Calculated properties

the reaction MoCl4* → MoCl3* + Cl* on Si-terminated tetragonal MoSi2(112) precovered with 7.3 H per nm², 1.24 nm² cell by harmonic transition-state theory on RPBE//rev-vdW-DF2 (remark: the layer rearranges into a higher form than its reference, and a lower one may exist; may be too fast, as any rise to the separated fragments isn't counted) => log₁₀ of the forward rate constant kf (s⁻¹) at 200 °C 12.1, log₁₀ of the forward rate constant kf (s⁻¹) at 300 °C 12.3, log₁₀ of the forward rate constant kf (s⁻¹) at 400 °C 12.4, log10 of the reactive sticking coefficient at 300 °C, neglecting site blocking by the layer -3.5
Rh(100): cyclo[CH(O)CHCHCHCH]* → cyclo[CCHCH(O)CHCH]* + H* by harmonic transition-state theory on RPBE//rev-vdW-DF2 => log₁₀ of the forward rate constant kf (s⁻¹) at 200 °C 4.0, log₁₀ of the forward rate constant kf (s⁻¹) at 300 °C 5.7, log₁₀ of the forward rate constant kf (s⁻¹) at 400 °C 6.8, log10 of the reverse rate constant in s⁻¹ at 300 °C, per site at unit coverages 9.2
elementary step PtO(CH2CHCH2)* + * → PtO* + CH2CHCH2* on Pt(111) by harmonic transition-state theory on RPBE//rev-vdW-DF2 (remark: DFT didn't follow the whole path) => log₁₀ of the forward rate constant kf (s⁻¹) at 200 °C 6.4, log₁₀ of the forward rate constant kf (s⁻¹) at 300 °C 7.5, log₁₀ of the forward rate constant kf (s⁻¹) at 400 °C 8.3, log10 of the reverse rate constant in s⁻¹ at 300 °C, per site at unit coverages 4.3
decomposition of RuF5* to RuF4* + F* on Ru/Si-terminated RuSi(110) in the CsCl structure type, preloaded with 10.3 H/nm², 0.97 nm² cell by harmonic transition-state theory on rev-vdW-DF2 (remark: this method missed its lab check on clean surfaces' barriers; the layer rearranges into a higher form than its reference, and a lower one may exist; it may split as it lands; the barrier may be far too high, as the path may not begin at the reactant's lowest pose; the barrier may be far too high, as the top wasn't joined to the reactant; no saddle, as the path falls straight to the products; may be too fast, as any rise to the separated fragments isn't counted) => log₁₀ of the forward rate constant kf (s⁻¹) at 200 °C 7.4, log₁₀ of the forward rate constant kf (s⁻¹) at 300 °C 8.1, log₁₀ of the forward rate constant kf (s⁻¹) at 400 °C 8.5
the reaction Ir(cod)* + O* → Ir* + cyclo[CH(O)CH2CH2CHCHCH2CH2CH]* on Ir(100), cod: 1,5-cyclooctadiene by harmonic transition-state theory on RPBE//rev-vdW-DF2 (remark: only an estimate, as no saddle converged) => log10 of the forward rate constant in s⁻¹ at 200 °C, per site at unit coverages -17.5, log10 of the forward rate constant in s⁻¹ at 300 °C, per site at unit coverages -12.4, log10 of the forward rate constant in s⁻¹ at 400 °C, per site at unit coverages -8.7, log10 of the reverse rate constant in s⁻¹ at 300 °C, per site at unit coverages 4.9
the reaction Ru(EtCp)2* → Ru(cyclo[C(CHCH3)CHCHCHCH])(EtCp)* + H* on Al-terminated RuAl(100) precovered with 14.9 Al per nm², 1.61 nm² cell by harmonic transition-state theory on optB88-vdW//rev-vdW-DF2 (remark: the same calculation in rev-vdW-DF2 missed its lab check on clean surfaces' barriers; the barrier may be too high, as the path starts above the reactants' lowest state; the layer is metastable; only an estimate, as no saddle converged; may be too fast, as any rise to the separated fragments isn't counted) => log₁₀ of the forward rate constant kf (s⁻¹) at 200 °C -6.3, log₁₀ of the forward rate constant kf (s⁻¹) at 300 °C -2.9, log₁₀ of the forward rate constant kf (s⁻¹) at 400 °C -0.6, log10 of the fraction of gas-phase collisions with the surface that lead to reaction at 300 °C -10.9
Rh(CH2CHCH2)(CO)2* dissociation to Rh(CO)2* and CH2CHCH2* on Al–Rh-terminated RhAl(110) with an adlayer of 15.8 Al atoms nm⁻², 1.01 nm² cell by harmonic transition-state theory on RPBE//rev-vdW-DF2 (remark: the surface itself rearranges; DFT didn't follow the whole path; the saddle is mainly another motion than the bond's breaking; may be too fast, as any rise to the separated fragments isn't counted) => log₁₀ of the forward rate constant kf (s⁻¹) at 200 °C 12.5, log₁₀ of the forward rate constant kf (s⁻¹) at 300 °C 12.7, log₁₀ of the forward rate constant kf (s⁻¹) at 400 °C 12.9, log10 of the fraction of gas-phase collisions with the surface that lead to reaction at 300 °C -2.2
elementary step Ru(acac)2(CO)2* → Ru(CH3C(O)CHC(CH2)O)(acac)(CO)2* + H* on Ru(0001) with 5.0 O nm⁻² preadsorbed, 1.59 nm² cell, acac: acetylacetonate by harmonic transition-state theory on RPBE//rev-vdW-DF2 (remark: may be too fast, as any rise to the separated fragments isn't counted; the reactant is unbound in this method, so this means little) => log₁₀ of the forward rate constant kf (s⁻¹) at 200 °C 11.2, log₁₀ of the forward rate constant kf (s⁻¹) at 300 °C 11.4, log₁₀ of the forward rate constant kf (s⁻¹) at 400 °C 11.6
Ti(CH3)Cl2* → Ti(CH3)Cl* + Cl* on Si/Ti-terminated Ti5Si3(0001) by harmonic transition-state theory on RPBE//rev-vdW-DF2 (remark: the program warned about an electronic state) => log₁₀ of the forward rate constant kf (s⁻¹) at 200 °C 7.8, log₁₀ of the forward rate constant kf (s⁻¹) at 300 °C 8.6, log₁₀ of the forward rate constant kf (s⁻¹) at 400 °C 9.2, log10 of the reverse rate constant in s⁻¹ at 300 °C, per site at unit coverages 5.4
the reaction TiCpCl3* + H* → TiCl3* + CpH* on Si/Ti-terminated C54-TiSi2(131) (axes a < b < c) by harmonic transition-state theory on optB88-vdW//rev-vdW-DF2 (remark: the same calculation in rev-vdW-DF2 missed its lab check on barriers; the saddle is only one stage's, and another may be higher; DFT didn't follow the whole path) => log10 of the forward rate constant in s⁻¹ at 200 °C, per site at unit coverages -4.6, log10 of the forward rate constant in s⁻¹ at 300 °C, per site at unit coverages -1.6, log10 of the forward rate constant in s⁻¹ at 400 °C, per site at unit coverages 0.5, log10 of the reverse rate constant in s⁻¹ at 300 °C, per site at unit coverages -7.2
dissociation of adsorbed SiF2N(CH3)2 into SiFN(CH3)2* and F* on Si-terminated Mo5Si3(110) by harmonic transition-state theory on r2SCAN+rVV10//rev-vdW-DF2 (remark: the same calculation in rev-vdW-DF2 missed its lab check on barriers) => log₁₀ of the forward rate constant kf (s⁻¹) at 200 °C 4.4, log₁₀ of the forward rate constant kf (s⁻¹) at 300 °C 6.2, log₁₀ of the forward rate constant kf (s⁻¹) at 400 °C 7.4, log10 of the reverse rate constant in s⁻¹ at 300 °C, per site at unit coverages 8.8
surface reaction MoO2I2_ads → MoOI2_ads + O_ads on Mo(321) with 5.4 × 10¹⁴ cm⁻² of preadsorbed Al, 1.11 nm² cell by harmonic transition-state theory on r2SCAN+rVV10//rev-vdW-DF2 (remark: the same calculation in rev-vdW-DF2 missed its lab check on clean surfaces' barriers; it may split as it lands; may be too fast, as any rise to the separated fragments isn't counted) => log₁₀ of the forward rate constant kf (s⁻¹) at 200 °C 9.4, log₁₀ of the forward rate constant kf (s⁻¹) at 300 °C 10.0, log₁₀ of the forward rate constant kf (s⁻¹) at 400 °C 10.5
the reaction AlH(CH3)Cl* → AlHCl* + CH3* on Al-terminated NiAl(100) by harmonic transition-state theory on r2SCAN+rVV10//rev-vdW-DF2 (remark: the same calculation in rev-vdW-DF2 missed its lab check on barriers) => log₁₀ of the forward rate constant kf (s⁻¹) at 200 °C 7.3, log₁₀ of the forward rate constant kf (s⁻¹) at 300 °C 8.2, log₁₀ of the forward rate constant kf (s⁻¹) at 400 °C 8.8, log10 of the reverse rate constant in s⁻¹ at 300 °C, per site at unit coverages 6.1, log10 of the fraction of gas-phase collisions with the surface that lead to reaction at 300 °C 0.0
surface step cyclo-CH2CH2CH2CH2CH* → cyclo-CH2CH2CH2CHCH* + H* on θ-CuAl2(101) (Al/Cu termination) by harmonic transition-state theory on r2SCAN+rVV10//rev-vdW-DF2 (remark: the same calculation in rev-vdW-DF2 missed its lab check on barriers) => log₁₀ of the forward rate constant kf (s⁻¹) at 200 °C 1.4, log₁₀ of the forward rate constant kf (s⁻¹) at 300 °C 3.4, log₁₀ of the forward rate constant kf (s⁻¹) at 400 °C 4.8, log10 of the reverse rate constant in s⁻¹ at 300 °C, per site at unit coverages 6.5
SiH3Br* → SiH2Br* + H* on Si-terminated ZrSi2(021) (c < a < b) by harmonic transition-state theory on RPBE//rev-vdW-DF2 => log₁₀ of the forward rate constant kf (s⁻¹) at 200 °C 10.3, log₁₀ of the forward rate constant kf (s⁻¹) at 300 °C 10.7, log₁₀ of the forward rate constant kf (s⁻¹) at 400 °C 10.9, log10 of the reverse rate constant in s⁻¹ at 300 °C, per site at unit coverages 1.6, log10 of the fraction of gas-phase collisions with the surface that lead to reaction at 300 °C -6.3
bond scission in Co(CO)4* to give Co(CO)3* and CO* on the CoAl(110) slab terminated by Al and Co and precovered with cobalt at 17.6 atoms/nm², 0.91 nm² cell by harmonic transition-state theory on RPBE//rev-vdW-DF2 (remark: may include the slab's own magnetism; an adsorbed state may be short-lived; it may split as it lands; may be too fast, as any rise to the separated fragments isn't counted) => log₁₀ of the forward rate constant kf (s⁻¹) at 200 °C 7.0, log₁₀ of the forward rate constant kf (s⁻¹) at 300 °C 8.1, log₁₀ of the forward rate constant kf (s⁻¹) at 400 °C 8.8
CoH(PF3)4* dissociation to CoH(PF3)3* and PF3* on Co–Si-terminated CoSi(100) with an adlayer of 20.5 Co atoms nm⁻², 1.56 nm² cell by harmonic transition-state theory on optB88-vdW//rev-vdW-DF2 (remark: the same calculation in rev-vdW-DF2 missed its lab check on clean surfaces' barriers; it may split as it lands; the path may rise further; only an estimate, as no saddle converged; may be too fast, as any rise to the separated fragments isn't counted; further bonds break past the saddle) => log₁₀ of the forward rate constant kf (s⁻¹) at 200 °C 9.2, log₁₀ of the forward rate constant kf (s⁻¹) at 300 °C 9.9, log₁₀ of the forward rate constant kf (s⁻¹) at 400 °C 10.3
reaction Me-amd* → CH3NC(CH3)NCH2* + H* on Al-terminated Ni2Al3(10-11), Me-amd: N,N'-dimethylacetamidinate by harmonic transition-state theory on RPBE//rev-vdW-DF2 => log₁₀ of the forward rate constant kf (s⁻¹) at 200 °C -4.6, log₁₀ of the forward rate constant kf (s⁻¹) at 300 °C -1.8, log₁₀ of the forward rate constant kf (s⁻¹) at 400 °C 0.1, log10 of the reverse rate constant in s⁻¹ at 300 °C, per site at unit coverages -3.4
reaction Al(CH3CH(CH2)CH3)3I* → Al(CH3CH(CH2)CH3)2I* + CH3CH(CH2)CH3* on Al-terminated D023-ZrAl3(110) by harmonic transition-state theory on rev-vdW-DF2 (remark: this method missed its lab check on barriers; an adsorbate has partly split; an earlier saddle may be higher; the saddle is mainly another motion than the bond's breaking) => log₁₀ of the forward rate constant kf (s⁻¹) at 200 °C 3.4, log₁₀ of the forward rate constant kf (s⁻¹) at 300 °C 4.9, log₁₀ of the forward rate constant kf (s⁻¹) at 400 °C 5.9
dissociation of Mo(NH3)(PF3)4* into Mo(PF3)4* and NH3* on Mo/N-terminated β-Mo2N(001) by harmonic transition-state theory on optB88-vdW//rev-vdW-DF2 (remark: the same calculation in rev-vdW-DF2 missed its lab check on barriers; further bonds break past the saddle) => log₁₀ of the forward rate constant kf (s⁻¹) at 200 °C 8.5, log₁₀ of the forward rate constant kf (s⁻¹) at 300 °C 9.3, log₁₀ of the forward rate constant kf (s⁻¹) at 400 °C 9.8
SiH2I2(ads) → SiHI2(ads) + H(ads) on Si-terminated NiSi2(111), CH2CHCH2-precovered at 5.2 nm⁻², 1.15 nm² cell by harmonic transition-state theory on optB88-vdW//rev-vdW-DF2 (remark: the same calculation in rev-vdW-DF2 missed its lab check on clean surfaces' barriers; the surface itself rearranges; the layer has a lower arrangement that the search missed; the search may have missed a lower arrangement of the layer; the barrier may be too low, as DFT didn't follow the whole path) => log₁₀ of the forward rate constant kf (s⁻¹) at 200 °C -0.2, log₁₀ of the forward rate constant kf (s⁻¹) at 300 °C 2.1, log₁₀ of the forward rate constant kf (s⁻¹) at 400 °C 3.7
the reaction ScCl3* → ScCl2* + Cl* on Sc/Si-terminated ScSi(010) (axes c < a < b) by harmonic transition-state theory on optB88-vdW//rev-vdW-DF2 (remark: the same calculation in rev-vdW-DF2 missed its lab check on barriers) => log₁₀ of the forward rate constant kf (s⁻¹) at 200 °C 4.8, log₁₀ of the forward rate constant kf (s⁻¹) at 300 °C 6.2, log₁₀ of the forward rate constant kf (s⁻¹) at 400 °C 7.2, log10 of the reverse rate constant in s⁻¹ at 300 °C, per site at unit coverages 11.0, log10 of the fraction of gas-phase collisions with the surface that lead to reaction at 300 °C 0.0
reaction Ni(Me-amd)2* → Ni(Me-amd)* + Me-amd* on Ni/Si-terminated NiSi(111) precovered with 1.3 Me-amd per nm², 1.54 nm² cell, Me-amd: N,N'-dimethylacetamidinate by harmonic transition-state theory on rev-vdW-DF2 (remark: this method missed its lab check on clean surfaces' barriers; the surface itself rearranges; may be too fast, as any rise to the separated fragments isn't counted) => log₁₀ of the forward rate constant kf (s⁻¹) at 200 °C 7.9, log₁₀ of the forward rate constant kf (s⁻¹) at 300 °C 8.9, log₁₀ of the forward rate constant kf (s⁻¹) at 400 °C 9.6, log10 of the reactive sticking coefficient at 300 °C, neglecting site blocking by the layer 0.0
surface reaction BH2N(C(CH3)(NCH(CH3)2))(CH(CH3)2)(ads) → BHN(C(CH3)(NCH(CH3)2))(CH(CH3)2)(ads) + H(ads) on Cu(111) by harmonic transition-state theory on rev-vdW-DF2 (remark: this method missed its lab check on barriers; a lower, chelated state may have been missed) => log₁₀ of the forward rate constant kf (s⁻¹) at 200 °C 7.3, log₁₀ of the forward rate constant kf (s⁻¹) at 300 °C 8.3, log₁₀ of the forward rate constant kf (s⁻¹) at 400 °C 9.1
reaction CoCp(CO)2* → CoCp(CO)* + CO* on Si-terminated CoSi2(111) precovered with 8.1 H per nm², 1.49 nm² cell by harmonic transition-state theory on r2SCAN+rVV10//rev-vdW-DF2 (remark: the same calculation in rev-vdW-DF2 missed its lab check on clean surfaces' barriers; the layer has a lower arrangement that the search missed; may be too fast, as any rise to the separated fragments isn't counted) => log₁₀ of the forward rate constant kf (s⁻¹) at 200 °C 6.0, log₁₀ of the forward rate constant kf (s⁻¹) at 300 °C 7.1, log₁₀ of the forward rate constant kf (s⁻¹) at 400 °C 7.8, log10 of the reactive sticking coefficient at 300 °C, neglecting site blocking by the layer -0.5
reaction CO* → C* + O* on Si-terminated tetragonal WSi2(112) precovered with 9.6 CO per nm², 1.24 nm² cell by harmonic transition-state theory on RPBE//rev-vdW-DF2 (remark: the surface itself rearranges; an adsorbed state may be short-lived; the layer has a lower arrangement that the search missed; the search may have missed a lower arrangement of the layer; may include a further rebuilding of the surface; the layer is metastable; the reactant is unbound in this method, so this means little) => log₁₀ of the forward rate constant kf (s⁻¹) at 200 °C -4.3, log₁₀ of the forward rate constant kf (s⁻¹) at 300 °C -1.4, log₁₀ of the forward rate constant kf (s⁻¹) at 400 °C 0.6
reaction Al(hfac)Cl2* → Al(hfac)Cl* + Cl* on Al/Cu-terminated η2-CuAl(001) (axes b < c < a), hfac: hexafluoroacetylacetonate by harmonic transition-state theory on rev-vdW-DF2 (remark: this method missed its lab check on barriers) => log₁₀ of the forward rate constant kf (s⁻¹) at 200 °C 11.9, log₁₀ of the forward rate constant kf (s⁻¹) at 300 °C 12.0, log₁₀ of the forward rate constant kf (s⁻¹) at 400 °C 12.1, log10 of the reverse rate constant in s⁻¹ at 300 °C, per site at unit coverages 9.1, log10 of the fraction of gas-phase collisions with the surface that lead to reaction at 300 °C 0.0
the reaction Co(tmeda)* + O* → Co(CH3N(CH3)CH2CHN(CH3)CH3)* + OH* on Co(0001), tmeda: tetramethylethylenediamine by harmonic transition-state theory on r2SCAN+rVV10//rev-vdW-DF2 (remark: the same calculation in rev-vdW-DF2 missed its lab check on barriers) => log10 of the forward rate constant in s⁻¹ at 200 °C, per site at unit coverages -4.3, log10 of the forward rate constant in s⁻¹ at 300 °C, per site at unit coverages -1.3, log10 of the forward rate constant in s⁻¹ at 400 °C, per site at unit coverages 0.8, log10 of the reverse rate constant in s⁻¹ at 300 °C, per site at unit coverages 4.3
the reaction TaI5* → TaI4* + I* on Al-terminated Al3Ta(110) precovered with 17.2 H per nm², 1.4 nm² cell by harmonic transition-state theory on rev-vdW-DF2 (remark: this method missed its lab check on clean surfaces' barriers; the surface itself rearranges; it may split as it lands; the search may have missed a lower arrangement of the layer; may include a further rebuilding of the surface; may be too fast, as any rise to the separated fragments isn't counted) => log₁₀ of the forward rate constant kf (s⁻¹) at 200 °C 11.8, log₁₀ of the forward rate constant kf (s⁻¹) at 300 °C 11.9, log₁₀ of the forward rate constant kf (s⁻¹) at 400 °C 11.9